DFT results

Formula & Space group & System & Theory & Formation energy [eV] \\
\hline
CuScSe2 & C2/m, No. 12 & neutral selenium vacancy, selenium-rich environment & DFT-r2SCAN & 3.4 \\